DFT results

Formula & System & Functional & Remark & Result \\
\hline
CH$_3$-terminated amorphous SiO$_2$ (4.1 Si-CH$_3$ nm⁻²) & C atom (bonded to 2 H, O and C; one of 4 alike) of intact adsorbed Hf(OEt)4, coverage 0.34 per nm² & HSE06 ΔSCF on r²SCAN+rVV10 geometries & not checked against measurements; one small patch, and a learned potential made the glass & core-level C 1s binding-energy shift (relative to C bonded to 2 H, O and C in gaseous Hf(OEt)4) -0.94 eV \\
clean m-ZrO$_2$($\bar{1}$11) & C atom (in CH3O; bonded to 3 H and O) of reacted SiMe3(OMe) (split into C3H9Si (on O) and CH3O (on Zr)), coverage 0.75 per nm² & r²SCAN ΔSCF on r²SCAN+rVV10 geometries & not checked against measurements; other products may be lower & core-level C 1s binding-energy shift (relative to C bonded to 3 H and O in gaseous SiMe3(OMe)) -1.05 eV; initial-state part of the C 1s shift (relative to C bonded to 3 H and O in gaseous SiMe3(OMe)) 0.39 eV; final-state (screening) part of the C 1s shift (relative to C bonded to 3 H and O in gaseous SiMe3(OMe)) -1.44 eV \\
monoclinic HfO$_2$(001) after amination, with bridge-bonded NH$_2$ at 3.8 nm⁻² and bridge-bonded OH at 3.8 nm⁻² & C atom (bonded to 2 O, and to O of the surface) of intact adsorbed CO2, coverage 0.95 per nm² & HSE06 ΔSCF on r²SCAN+rVV10 geometries & not checked against measurements; the surface is metastable, as it has a lower form; at best metastable, as a reacted form is lower; less sure, as electrons probably drifted into a level that the hole pulls down & core-level C 1s binding-energy shift (relative to C bonded to 2 O in gaseous CO2) -4.05 eV \\
hydroxyl-covered (0001) face of alpha-Al$_2$O$_3$ bearing 15.3 bridged OH groups per square nanometre & C atom (in C10H14IrO4; bonded to O and 2 C; C-O 1.28 Å, C-C 1.40 to 1.50 Å; one of 2 alike) of the adsorbed product of the step O-H* + Ir(acac)3 → O-Ir(acac)2* + Hacac, coverage 0.73 per nm² & HSE06 ΔSCF on r²SCAN+rVV10 geometries & not checked against measurements; the product may have lower forms; less sure, as electrons probably drifted into a level that the hole pulls down & core-level C 1s binding-energy shift (relative to C bonded to O and 2 C in gaseous Ir(acac)3) -0.88 eV \\